Computed values

hybrid DFT (HSE06) gives LiPbCoH6 (P3m1, No. 156) a theoretical minimum vertical band gap of 3.235 eV.

rVV10 gives C2H9N11O8 (C2/c, No. 15) (0.5 GPa) a theoretical minimum vertical band gap of 2.773 eV.

hybrid DFT (HSE06) gives Li4ZrS4 (I-42m, No. 121) a theoretical minimum vertical band gap of 4.371 eV and a hole effective mass (harmonic mean over directions) of 1.573 m0.

hybrid DFT (HSE06) gives PbCd2STe2 (Imm2, No. 44) (+0.5% biaxial strain parallel to (001)) a theoretical minimum vertical band gap of 1.894 eV, an energy difference ΔE with respect to the unstrained lattice of 0.122 meV atom⁻¹ and an average in-plane normal stress (+ tensile, − compressive) of 0.154 GPa.